DFT results

| compound | case | functional | remark | result |
|---|---|---|---|---|
| a regular Si-O bond near the interface of HfSiO4 on Si(001) | 0.1 Å into the Si from interface 1, the upper (001) face of Si against HfSiO4, total charge 0, reaction: among the atoms of Si-O + H2O, a step that breaks O-H and forms Si-O and O-H | RPBE | one path at one site in one model; a more direct path may be much lower; not checked against measurements | ETS − EIS 1.67 eV; reverse energy barrier 0.58 eV |
| corundum (Al2O3) | La_Al–C_Al center, charge +2, C1 symmetry, local vibrational mode: the highest of 3 | RPBE at r2SCAN's lattice | its lab check passed, but had no case like this | harmonic wavenumber ν̃ 1416 cm^-1 |